DFT results

Crystal  Symmetry  Case  Theory  Remark  Theoretical E$_{gap}$ [eV]
Cs$_{2}$TiSe$_{3}$ (cesium titanium selenide)  Cmcm, orthorhombic  +1% biaxial strain in the (010) plane  RS-DDH  -  2.40
H$_{5}$NBr$_{2}$  Imm2, orthorhombic  -  GLLB-SC  -  7.91
Cs2TiF4Cl2  C2/m  -0.8% biaxial strain in the (001) plane  DSH  -  8.05
Mg-Pt compound Mg$_{2}$Pt  I4/mcm, tetragonal  on the lattice of Mg2Ni  r²SCAN  -  0.00
Ga$_{2}$Al$_{2}$PSb$_{3}$  P3m1, trigonal  on the lattice of Ga2Al2PAs3  GGA-PBEsol  -  0.00
K$_{4}$SeTe  P4/mmm, tetragonal  -  DD-r2SCANH  -  3.85
Cs$_{2}$PbZnF$_{6}$ (cesium lead zinc fluoride)  Fm$\bar{3}$m, cubic  on the lattice of Rb2PbZnF6  LDA  -  3.99
ZnHg3Te4  Amm2  -  HSE12s  -  0.48
Co$_{10}$SiGe  Imm2, orthorhombic  -  AM05  -  0.00
Sc-Co-Ga compound Sc$_{2}$Co$_{3}$Ga  R$\bar{3}$m, rhombohedral  at 2.5 GPa  HSE03  -  0.00
CaMo$_{2}$O$_{4}$ (calcium molybdenum oxide)  I4$_{1}$/amd, tetragonal  +1.2% uniaxial strain along [100]  AM05  -  0.00
LaBiO$_{2}$I$_{2}$  P4mm, tetragonal  -  rVV10  -  1.42
Sn$_{4}$ZnTe$_{5}$ (tin zinc telluride)  I4, tetragonal  -  HISS  -  0.00
Si2GeSn  Cm  -  HSE06  -  0.34
Mg-Rh-Zn compound MgRhZn  Amm2, orthorhombic  +2% biaxial strain in the (100) plane  HSE06  -  0.00
CsScTe2  Ama2  -  GGA-PBEsol  -  1.41
MgScNS  P4/mmm, tetragonal  -  HISS  -  2.18
Mo6AlGe  Pm-3  -  MS1  -  0.00
Cs4TlI5  I4  -  HSE06  -  4.40
TlHGeF$_{6}$  P1, triclinic  -  HSE06  -  6.26
Lu$_{3}$S$_{4}$ (lutetium sulfide)  C2/m, monoclinic  -  HSE06  -  0.00
RbK3Se2  P-4m2  -  LDA  -  1.72
Fr$_{2}$WOCl$_{5}$  I4mm, tetragonal  at 2 GPa  HSE06  -  0.00
Mg$_{2}$Se$_{3}$S  Pm, monoclinic  -  r²SCAN  -  0.46
Ta-V-Ni compound Ta$_{2}$VNi  P4/mmm, tetragonal  -  r2SCAN+rVV10  -  0.00
cubic perovskite CsYbCl$_{3}$  -  -  WC  -  0.84
Mg-Au-Ag compound Mg$_{3}$AuAg$_{2}$  P4/mmm, tetragonal  -  r²SCAN  -  0.00
K$_{2}$Cd$_{2}$OSe$_{2}$  C2/m, monoclinic  +3% biaxial strain in the (010) plane, other dimensions held  GW (G0W0@r2SCAN)  -  2.43
MgCdZnS$_{3}$ (magnesium cadmium zinc sulfide)  R3m, rhombohedral  +2% uniaxial strain along [11-20], other dimensions held  HSE06  -  2.81
InAl2P2As  I-4m2  -3% biaxial strain in the (110) plane  GW (G0W0@r2SCAN)  -  1.93
ZnHg3Se4  I-42m  -  r2SCANh+SOC  doubtful: the k-mesh, or the interpolation on it, may be too coarse  0.25
Ti$_{5}$Ge (titanium germanide)  Cmmm, orthorhombic  -  r²SCAN  -  0.00